We ran hybrid DFT (HSE06) on a Zn–Zn defect pair (Zn_Al–Zn_Al) in sapphire (Al2O3) (charge +1, spin 3/2, about C1 symmetry, nucleus: O with 3 Al at 1.89 to 1.98 Å and 1 Zn at 2.09 Å, 2.57 Å from the atom with the most spin) (remark: the ground state is unsure) and found that its isotropic hyperfine interaction with the oxygen-17 nucleus is -10.7 MHz, its anisotropic part b of the ¹⁷O hyperfine interaction (A∥ = a_iso + 2b) is -16.7 MHz, its nuclear quadrupole coupling constant of ¹⁷O is -5.33 MHz, its EFG asymmetry parameter η is 0.51, its Voronoi atomic spin population ρ is 0.304 electrons and its s contribution to the site's PAW-sphere spin magnetisation is 0.006 electrons.

We ran hybrid DFT (HSE06) on Cl on O's site next to F on O's site in monoclinic ZrO2 (space group P21/c) (charge +1, spin 1/2, on the O site with 3 Zr at a mean 2.09 Å and the O site with 3 Zr at a mean 2.09 Å, about C1 symmetry, nucleus: O with 4 Zr at 2.11 to 2.29 Å, 2.11 Å from the atom with the most spin) and found that its isotropic hyperfine interaction with the oxygen-17 nucleus is 1.30 MHz, its anisotropic part b of the ¹⁷O hyperfine interaction (A∥ = a_iso + 2b) is -7.78 MHz, its nuclear quadrupole coupling constant of ¹⁷O is -0.56 MHz, its EFG asymmetry parameter η is 0.68, its Voronoi atomic spin population ρ is 0.077 electrons and its p-orbital spin population in the atom's PAW sphere is 0.020 electrons.

When Ba on Hf's site next to W on Hf's site in monoclinic HfO2 (space group P21/c) (charge -2, spin 1, about C1 symmetry, nucleus: O with 2 Hf at 2.05 to 2.07 Å and 1 W at 2.08 Å, 2.08 Å from the atom with the most spin) is calculated with r²SCAN on HSE06 geometries (remark: in a test radical the isotropic part was over 25% off the all-electron value), the isotropic hyperfine interaction with the oxygen-17 nucleus is -1.41 MHz and the anisotropic part b of the ¹⁷O hyperfine interaction (A∥ = a_iso + 2b) is 1.93 MHz.

When Mn on Hf's site in HfZrO4 (space group Pc) (polar orthorhombic phase, Hf and Zr in alternate (001) planes, charge -2, spin 5/2, about C1 symmetry, nucleus: O with 1 Hf at 2.08 Å, 2 Zr at 2.11 to 2.20 Å and 1 Mn at 2.34 Å, 2.34 Å from the atom with the most spin) is calculated with PBEsol on HSE06 geometries, the isotropic hyperfine interaction with the oxygen-17 nucleus is -6.50 MHz, the anisotropic part b of the ¹⁷O hyperfine interaction (A∥ = a_iso + 2b) is -1.27 MHz, the nuclear quadrupole coupling constant of ¹⁷O is 1.00 MHz and the Voronoi atomic spin population ρ is 0.043 electrons.

We ran DD-PBE0 on HSE06 geometries on a Li–Li defect pair (Li_Ga–Li_Ga) in beta-Ga2O3 (charge -1, spin 1/2, on the Ga site with 4 O at a mean 1.84 Å and the Ga site with 4 O at a mean 1.84 Å, about C2 symmetry, nucleus: O with 2 Ga at 1.84 to 1.94 Å and 1 Li at 1.91 Å, with the most spin, mean of 2 alike) and found that its isotropic hyperfine interaction with the oxygen-17 nucleus is -91.7 MHz, its anisotropic part b of the ¹⁷O hyperfine interaction (A∥ = a_iso + 2b) is -79.9 MHz, its nuclear quadrupole coupling constant of ¹⁷O is 6.20 MHz and its Voronoi atomic spin population ρ is 0.493 electrons.

We ran r²SCAN on HSE06 geometries on Mn on Hf's site in HfSiO4 (space group I41/amd) (charge +1, spin 2, about Cs symmetry, nucleus: O with 1 Si at 1.65 Å, 1 Mn at 1.90 Å and 1 Hf at 2.38 Å, 1.9 Å from the atom with the most spin) (remark: the ground state is unsure; in a test radical the isotropic part was over 25% off the all-electron value) and found that its isotropic hyperfine interaction with the oxygen-17 nucleus is -0.62 MHz and its anisotropic part b of the ¹⁷O hyperfine interaction (A∥ = a_iso + 2b) is 2.19 MHz.

We ran DD-PBE0 on HSE06 geometries on Ni on Mg's site in MgO (space group Fm-3m) (charge -1, spin 1/2, about D2h symmetry, nucleus: O with 5 Mg at 1.98 to 2.08 Å and 1 Ni at 2.26 Å, 2.26 Å from the atom with the most spin, mean of 2 alike) and found that its isotropic hyperfine interaction with the oxygen-17 nucleus is -3.92 MHz, its anisotropic part b of the ¹⁷O hyperfine interaction (A∥ = a_iso + 2b) is -1.80 MHz, its nuclear quadrupole coupling constant of ¹⁷O is 0.00 MHz and its Voronoi atomic spin population ρ is 0.002 electrons.

When an Al–Li defect pair (Al_Si–Li_i) in low quartz (SiO2) (charge -1, spin 1/2, about C1 symmetry, nucleus: O with 2 Si at 1.60 to 1.67 Å, 1.67 Å from the atom with the most spin) is calculated with r²SCAN on HSE06 geometries (remark: this charge is never the stable one; in a test radical the isotropic part was over 25% off the all-electron value), the isotropic hyperfine interaction with the oxygen-17 nucleus is -103 MHz and the anisotropic part b of the ¹⁷O hyperfine interaction (A∥ = a_iso + 2b) is -15.0 MHz.